Formula, Symmetry, Case, Method, Remark, Calculated smallest direct gap [eV]
GeSc2Se2Te2, Imm2, at 2 GPa, PBEsol, doubtful: the gap is so narrow that the bands may be crossed or inverted, 0.412
P4TlY3Zn, P-43m, "(001) biaxial strain, ε = +1.6%", PBEsol, -, 1.659
SSe3SiSn, -, "two-dimensional crystal, +2.4% equibiaxial in-plane strain", HSE06, -, 1.346
GeI3Tl, R3m, -, HSE06@PBE, -, 1.300